Calculated properties

Task: estimate the DFT-HSE06 result for KRbNa2Cd2Te4 (C222, #21).
Answer: calculated band gap 1.81 eV

Q: What does DFT-r2SCAN give for RbCdYBr3Cl3 (P1)?
A: The calculated band gap is 4.18 eV.

Q: What does DFT-r2SCAN give for ZnCd3In2P2N8 (P1, #1)?
A: The calculated band gap is 0.83 eV.

Q: What does r²SCAN+D3(BJ)-ATM give for In6PAs5 (C222, #21)?
A: The calculated band gap is 0.30 eV.